Calculated properties

PET-MAD-S 1.6 (machine-learned potential) run on hafnium zirconium carbide (Hf4ZrC5) (space group Immm) finished: energy of formation = -1.1 eV/atom